DFT results

With MACE-MPA-0 (machine-learned potential), we obtain for monoclinic AgHfPO₅ (C2/c, No. 15) a volume per atom of 14 Å3/atom.
With PET-OMAD-S (machine-learned potential), we obtain for hexagonal InScAu₂Si₂ (P-6m2, No. 187) a volume per atom of 18 Å3/atom.
With mBEEF, we obtain for HfZrW4 (F-43m) a volume per atom of 18 Å3/atom.
Calculations on orthorhombic Ag₈CuNi (Cmmm, No. 65) (+1.5% biaxial strain in the (001) plane) with DFT-PBEsol yield a volume per atom of 16 Å3/atom.
With DFT-r2SCAN, we obtain for triclinic Cd₂Zn₄SeS₅ (P1, No. 1) (+2% uniaxial strain along [001]) a volume per atom of 22 Å3/atom.
Calculations on Au3SnBi2 (I4/mmm) with HSE12s yield a volume per atom of 25 Å3/atom.
Calculations on triclinic GaSbSSe₃ (P1, No. 1) with PET-OMat-S+D3(BJ) (machine-learned potential) yield a volume per atom of 27 Å3/atom.
Calculations on cubic ScMnNiPt (F-43m, No. 216) with HISS yield a volume per atom of 16 Å3/atom.